DFT-HSE06 predicts that chalcopyrite AgGaTe2 has a computed band gap of 1.2 eV. As measured, it has a band gap of 1.32 eV (chalcopyrite, 300 K). DFT (LDA) predicts that the Ti2MoIr(210) surface (Fm-3m) has a work function Φ of 4.2 eV. PET-MAD predicts that Ti3Nb2B6 (Cmmm) (temperature: 1600) has a spread in axial thermal expansivity (largest minus smallest) from 300 to 1600 K, by molecular dynamics with a foundation-model potential of 0.5 ×10⁻⁶ K⁻¹. r2SCAN+rVV10 gives La3ZnO (Cmcm) a net magnetization of 0.0 μB per atom. DFT-HSE06 gives ordered Cd0.2Zn0.8Se (I-4m2) a p-type Fermi surface complexity factor calculated with the HSE06 hybrid functional of 0.9, a m_h* in the lightest direction (HSE06) of 0.66 m_e, a m_h* in the heaviest direction (HSE06) of 0.82 m_e, a HSE06 minimum direct VB1–VB2 splitting near the VBM of 0.05 eV, an assured hole complexity factor calculated with the HSE06 hybrid functional of 0.9 and an assured valence-band density of states effective mass at the HSE06 level of 0.65 m_e. DFT-r2SCAN predicts that niocalite (Ca7NbSi4O17F) has a ΔH_f of -3.3 eV/atom. r2SCAN+rVV10 gives Na2Zn3SnP4 (Cm) a ΔH_f of -0.4 eV/atom. DFT-r2SCAN predicts that CuNbN2 (R-3m) has a calculated density of 6.18 g cm⁻³, a signed distance to the hull of all other phases (positive above) of 137 meV/atom and an E_coh of 5.56 eV/atom. DFT-r2SCAN gives wurtz-stannite Ag2CdGeS4 a formation energy of the most stable exchange antisite pair of 0.20 eV. the study of doping limits (r2SCAN, against HSE06's band edges) gives MgZn3O4 (Cm) an n-type Fermi-level limit below E_C of -1.53 eV, a p-type dopability limit above the valence band edge of 0.25 eV and a lesser of the p-type doping limit above E_V and the n-type doping limit below E_C of -1.53 eV. the study of a defect (r2SCAN, against HSE06's band edges) predicts that a N_i center in CuHg2AlSe4 (I-4) has a defect formation energy at mid-gap under the most favorable growth conditions of 3.61 eV and an interstitial E_f at E_F = E_g/2 (elemental chemical potential) of 2.58 eV. DFT-PBEsol predicts that Ta4NbC4 (I4/m) has a mean atomic volume of 12 Å^3/atom. DFT-r2SCAN gives a H_i center in Fe3Al2Si3 (P-1) an E_b of one added H atom of -0.75 eV, a relaxation volume of one H interstitial of 3.7 Å^3 and a change in the cell's net magnetic moment due to a single hydrogen interstitial of 1 Bohr magnetons. DFT-r2SCAN gives the BaFe2Al9(30-31) surface (P6/mmm) a work function Φ of 3.7 eV. r2SCAN+rVV10, against HSE06's band edges gives interstitial Zn in Ga7Te10 (R32) a donor level below the CBM of 0.63 eV and a deepest defect transition level, from the nearer of the VBM and CBM of 0.63 eV. r2SCAN+rVV10 gives 1T-TaTe2 (P-3m1) a ΔH_f of -0.4 eV/atom. an optimally tuned hybrid (PBE-based) gives SrBi2O6 (P-31m) an optimally tuned short-range exact-exchange fraction of 19.8 % and a second central moment of the Wannier function used in the tuning procedure of 0.96 Å². the study of doping limits (r2SCAN+rVV10, against HSE06's band edges) gives ordered In0.25Al0.75As (P-43m) an n-type Fermi-level limit below E_C of -0.07 eV, a p-type dopability limit above the valence band edge of -0.27 eV and a lesser of the p-type doping limit above E_V and the n-type doping limit below E_C of -0.27 eV. DFT-r2SCAN predicts that GaRu2O6 (P321) has a mean atomic volume of 10 Å^3/atom. r2SCAN+rVV10 predicts that Rb4HfSe4 (P4_2/nmc) has a shear modulus of 6 GPa and an elastic modulus of 17 GPa. r2SCAN, against HSE06's band edges predicts that a Be_i center in X2 phase Y2SiO5 has a donor level below the CBM of 1.04 eV, an acceptor ionisation energy (E_A − E_V) of 5.47 eV and a deepest defect transition level, from the nearer of the VBM and CBM of 1.09 eV. r2SCAN+rVV10 gives the SiAs4Se8(1-10) surface (P1) a specific surface energy of 0.2 J/m2. RPBE predicts that NiAuSb2 (P-3m1) (remark: on (10−10)) has a zero-charge potential calculated with the RPBE functional of -0.28 V and a C_dl (RPBE) of 15.4 μF/cm². DFT-r2SCAN gives a V_O^0 center in 6H-SrIrO3 a ΔM_tot per vacancy of 0.30 Bohr magnetons. DFT-r2SCAN predicts that Mn2FeGe3 (Cmmm) has a formation energy of the most stable exchange antisite pair of 0.09 eV. r2SCAN+U gives CrUO4 (Pbcn) an O2 release energy of 5.07 eV per molecule and a mass loss as O2 in the first decomposition step of 2.3 %. r2SCAN+U+rVV10 gives the (122) surface of Pb5Ti5O14 (P1) (remark: perhaps lowered by a distortion) a specific surface energy of 1.1 J/m2. r2SCAN+rVV10 gives ScBr (R-3m) (remark: the magnetic order is undecided) an absolute spin polarisation at the Fermi level of 72 % and an E(lowest non-FM order) − E(FM) of 0.0 meV per magnetic atom. the study of adsorption in HSE06+D4 (starting from r2SCAN's structures) gives the Hf4GaC2(130) surface (Cmcm) an adsorption energy of oxygen from HSE06 with the D4 dispersion correction of -2.94 eV. DFT-r2SCAN gives Ta5Mo4Fe (P4/mmm) (remark: the magnetic order is undecided) a net magnetization of 0.0 μB per atom. DFT-r2SCAN gives Li24NiNb7O28 (P1) a ΔH_f of -2.4 eV/atom. DFT-PBEsol predicts that the (201) surface of Hf2Nb2C3 (C2/m) has a specific surface energy of 2.6 J/m2.